Computed values

| formula | symmetry | functional | result |
|---|---|---|---|
| SbSe | P-3m1 | r²SCAN+rVV10 | total solar absorptance of an opaque surface 45 %; daylight transmission at 10 nm thickness 11 %; spectral width of the indefinite-permittivity range 0.00 eV; mean imaginary part of the interband dielectric function from 800 to 2500 nm 15 |
| K2TlF3 (potassium thallium fluoride) | C2/m | r2SCAN | effective electron mass at 2° to the a direction 0.67 m₀; electron effective mass along [010] 0.71 m₀; electron effective mass in a direction tilted 2 degrees from the perpendicular to the ab plane 4.0 m₀ |